Computed values

r²SCAN predicts that monoclinic Zr₃CS₃ (P2₁/m) has a cell volume per atom of 18.3 Å³ per atom.
r2SCAN+U gives trigonal NaBa₄Mn₂O₉ (P321) a cell volume per atom of 14.9 Å³ per atom.